Crystal	Symmetry	System	Method	Remark	Result
dried amorphous SiO2, with strained, exposed Si and 1.4 free OH per nm²	-	Hf atom (bonded to 10 C and 2 Cl, and to O of the surface) of intact adsorbed HfCp2Cl2, coverage 0.69 per nm²	PBEsol ΔSCF on r2SCAN+rVV10 geometries	not checked against measurements; one small patch, and a learned potential made the glass; the surface is metastable, as it has a lower form; less sure for a transition metal in a compound	core-level Hf 4f7/2 binding-energy shift (relative to Hf bonded to 2 Cl and 10 C in gaseous HfCp2Cl2) 0.80 eV
the reaction AlH2(Cp)* → AlH2* + (Cp)* on Al/Ir-terminated IrAl(110)	-	-	harmonic transition-state theory on r2SCAN+rVV10//rev-vdW-DF2	the same calculation in rev-vdW-DF2 missed its lab check on barriers; a bond is so stretched that an adsorbate may be little more than its pieces; an adsorbate's ring lies on the surface, and has nearly left its metal; the barrier may be far too high, as the path may not begin at the reactant's lowest pose	log10 k<sub>fwd</sub> (s⁻¹) at 200 °C -7.4; log10 k<sub>fwd</sub> (s⁻¹) at 300 °C -3.9; log10 k<sub>fwd</sub> (s⁻¹) at 400 °C -1.4
the gas-phase protolysis SiH2I2 + CH3CH2OH → SiH2IOCH2CH3 + HI	-	-	PBE0-D3(BJ)//ωB97X-D3(BJ)	the same calculation in ωB97M-V missed its lab check on activation energies	activation enthalpy at 298 K relative to the separated reactants on the singlet surface 14.6 kJ/mol
pristine copper (111) substrate	-	Sn atom (bonded to 4 O, and to Cu of the surface) of intact adsorbed Sn(OMe)4, surface coverage 1.14 nm⁻²	r2SCAN+rVV10	partly dissociated, with a bond stretched by over 18%	shortest Sn–O bond length 1.98 Å; largest bond length d(Sn–O) 2.33 Å; Sn–Cu bond length to the surface 2.45 Å; vertical offset Δz from the highest non-H atom of the pre-adsorption surface 2.2 Å
SrZrO<sub>3</sub> perovskite (1 Sr_Zr + 1 O vacancy per 8 f.u.)	-	most favorable arrangement found, cell and ions relaxed, space group P1, referred to pseudo-cubic axes a ≤ b ≤ c	DFT (PBEsol)	the same calculation in PBEsol on the r2SCAN+rVV10 structure missed its lab check	a-axis high-frequency permittivity ε<sub>∞</sub> 4.47; ion-clamped dielectric constant along b 4.47; optical permittivity ε<sub>∞</sub> along c 4.45
polar Pca2_1 HfO<sub>2</sub>(111) slab between the (0001) faces of two ruthenium electrodes shorted together	-	6 cation planes thick, hcp Ru strained to fit the film, abrupt single-domain model, polarization counted from cubic fluorite, with 1/2 F added for each outermost cation at its top interface, polarized toward the top interface	TASK on r2SCAN+rVV10 geometries	the same calculation in HSE06 missed its lab check	electron Schottky barrier height with polarization pointing away from the interface 2.69 eV; n-type SBH (polarization into the interface) 2.77 eV; hole SBH at the interface on the tail side of the polarization vector 3.20 eV; p-type Schottky barrier with polarisation pointing towards the interface 3.11 eV
gaseous Ni(MeCp)2	-	name: bis(methylcyclopentadienyl)nickel	G0W0@ωB97X-D3(BJ)//ωB97X-D3(BJ)	not checked against measurements	BE of occupied level 13 (levels counted from the highest, degeneracies grouped) 12.3 eV; BE of occupied level 14 (levels counted from the highest, degeneracies grouped) 12.5 eV; BE of occupied level 15 (levels counted from the highest, degeneracies grouped) 12.6 eV; BE of occupied level 16 (levels counted from the highest, degeneracies grouped) 12.6 eV; BE of occupied level 17 (levels counted from the highest, degeneracies grouped) 13.3 eV; BE of occupied level 18 (levels counted from the highest, degeneracies grouped) 13.4 eV
IGZO (ZnInGaO<sub>4</sub>)	R3m	lead atom occupying a zinc lattice site (Pb<sub>Zn</sub>), ordered structure, +2 charge state	PBEsol (partly with r2SCAN force constants) + T-matrix	not checked against measurements; the defect's scattering is probably a little low; a charged defect's resonance can depend on the cell's size; the real, disordered material conducts heat much less well	lowest frequency of resonant phonon scattering, identified from phase shifts, sharp or broad 2.1 THz
La-doped tetragonal (P42/nmc) ZrO<sub>2</sub> with La on 6.25% of cation sites and compensating vacancies on 1.56% of O sites	-	lattice-matched to the polar phase's (111) plane under 0% biaxial strain, own minimum-energy orientation, cation disorder from a single Zr<sub>30</sub>La<sub>2</sub>O<sub>63</sub> SQS	HSE06 on r2SCAN+rVV10 geometries	not checked against measurements	highest occupied state relative to that of the polar Pca2_1 film (anion alignment) -0.03 eV; CBO with respect to the polar Pca21 film, aligned at the anions 0.57 eV
diamond-cubic germanium	-	boron–vacancy pair (B<sub>Ge</sub>–Vac<sub>Ge</sub>), M<sub>tot</sub> = 1 μ_B at q = -2, M<sub>tot</sub> = 0 μ_B at q = -3	DD-r2SCAN	the pair isn't bound at some charges; less sure for a partly filled level; depends on the cell's size	ε(-2/-3) − E<sub>v</sub> 0.59 eV; E<sub>c</sub> − ε(-2/-3) 0.11 eV
the reaction MoCp2Cl2* + Zn* → MoCp2Cl* + ZnCl* on Mo(110)	-	-	harmonic transition-state theory on rev-vdW-DF2	this method missed its lab check on barriers; an adsorbate's ring lies on the surface, and has nearly left its metal; the barrier may be far too high, as the path may not begin at the reactant's lowest pose; DFT didn't follow the whole path	common logarithm of the rate constant of the back reaction in s⁻¹ per site, at 300 °C and unit coverages -25.5
Si(OSiH<sub>3</sub>)(OH)<sub>2</sub>-OH cluster model of SiO<sub>2</sub> in the second intermediate state of silicon–oxygen bond scission by H<sub>2</sub>F<sub>3</sub>⁻ in water	-	3 further explicit waters, etchant at 1 mol/L, associative path; at this point: adduct	ωB97M-V/SMD//B3LYP-D4	-	Wiberg index of the scissile Si–O bond to the leaving group 0.42; IAO charge on the central Si atom 1.92 e; IAO charge q(O) of the leaving atom -0.72 e; Wiberg bond index of the newly formed Si–F bond 0.50